Compound	Space group	Case	Method	Remark	Result
Ge4Zn2O4Br3Cl	P1	at 4 GPa	r2SCANh	-	calculated minimum direct band gap 3.167 eV
YPtSiGe	Amm2	-	GGA-PBEsol	-	E_form -0.93 eV/atom
MnTiMoCo	P4mm	-	PET-OMat-S (machine-learned potential)	-	shear modulus (VRH average) 72.90 GPa; Young's modulus (Voigt–Reuss–Hill average) 189.0 GPa; stiffness matrix element C11 253.2 GPa; stiffness matrix element C12 111.6 GPa; stiffness matrix element C13 99.23 GPa; stiffness matrix element C33 263.8 GPa
Al2TiO5	Pnnm	under biaxial strain of +1% in the (010) plane	GGA-PBEsol	doubtful	directional harmonic mean hole mass ⟨1/mh*⟩⁻¹ 3.660 m0